hexagonal GaN, point defect B(i), charge +1 by HSE06 hybrid DFT -> distance between B and its nearest N neighbour 1.27 angstrom, spring constant for stretching between boron and the closest nitrogen atom 69.8 eV/Å², distance between B and its nearest Ga neighbour 1.94 angstrom, spring constant for stretching between boron and the closest gallium atom 16.0 eV/Å², distance from B to each of its 2nd to 4th closest Ga neighbours 2.45 angstrom, radial force constant kr between B and each of the 2nd to 4th closest neighbouring Ga atoms 2.7 eV/Å²
α-cristobalite SiO2(101) slab with 4.9 single Si–OH groups per square nanometer of surface, reaction La-O-H* + Zr(NMe2)4 → La-O-Zr(NMe2)3* + HNMe2 (next cycle's ligand exchange; following O-H* + LaCp3 → O-La(C5H5)2* + CpH and then O-La(C5H5)2* + H2O → O-La(C5H5)(OH)* + CpH and then O-La(C5H5)(OH)* + H2O → O-La(OH)2* + CpH; the grafted La is bonded to two O and two OH of the surface), 1.63 nm² cell by rev-vdW-DF2//r2SCAN+rVV10 (remark: r2SCAN+rVV10 missed its lab check on barriers; a barrierless path may exist; a lower path may exist; other bonds change too; the starting surface has a lower form) -> activation energy from the adsorbed state 0.84 eV
Mo (space group Im-3m), B-C pair (interstitial B and interstitial C), 108-site supercell, 3.67 Å apart, sharing 1 host neighbour, B beside 6 Mo, C beside 6 Mo by r2SCAN meta-GGA (remark: not checked against measurements; the interaction reaches far, so further shells and periodic images may matter) -> binding energy (positive for attraction) 0.339 eV
aqueous conversion of [Pb(CH2N5)(OH)(H2O)3] (roughly square pyramidal, singlet, ligand bound by 1 ring N) to [Pb(CH2N5)(OH)(H2O)2] (seesaw, singlet, ligand bound by 1 ring N), balanced by liquid water; ligand, in any protonation state: 5-aminotetrazolate by ωB97M-V/SMD//B3LYP-D4 with no outer waters (remark: not checked against measurements) -> standard ΔG at 25 °C -8.9 kJ mol⁻¹
HCOOH* → HCOO* + H* on Ru(0001) already carrying 11.8 × 10¹⁴ F adatoms/cm², 1.02 nm² cell by harmonic transition-state theory on RPBE//rev-vdW-DF2 -> log10(kf/s⁻¹) at 200 °C -8.4, log10(kf/s⁻¹) at 300 °C -4.8, log10(kf/s⁻¹) at 400 °C -2.2, log10 of the backward rate constant in site⁻¹ s⁻¹ at 300 °C and unit coverages 8.5, log₁₀ of the reaction probability per gas-surface collision at 300 °C, without blocking by the layer -18.1
clean Si(001)-2×1, reaction GeH3CH3(g) → GeH2CH3* + H* (dissociative adsorption) at facing atoms of two dimer rows (bare Si and bare Si), 2.36 nm² cell by r2SCAN+rVV10 -> zero-point correction to E_ads before reaction 0.02 eV
individual Co adatom on Cu(111) in the presence of 0.25 ML of coadsorbed I by transition-state theory on PBEsol with r2SCAN+rVV10's prefactor (remark: not checked against measurements; the added element's arrangement is assumed) -> hop frequency per pathway in the easiest direction at 25 °C 5.8e+07 s⁻¹, hop frequency per pathway in the easiest direction at 100 °C 5.1e+08 s⁻¹, hop frequency per pathway in the easiest direction at 250 °C 6.1e+09 s⁻¹, hop frequency per pathway in the easiest direction at 400 °C 2.4e+10 s⁻¹
β-Si3N4(0001) facet functionalized with F at 6.0/nm² and NH at 6.0/nm², ligand transfer F* + GeCl4 → Cl* + GeFCl3, which hands Cl to a top Si atom (originally bonded to 3 N and 1 F), 1.50 nm² cell by r2SCAN+rVV10 -> qTS(Si) of the reacting atom (Bader) 3.12 e, qTS(F) of the reacting atom (Bader) -0.78 e, qTS(Ge) of the reacting atom (Bader) 2.08 e, qTS(Cl) of the reacting atom (Bader) -0.59 e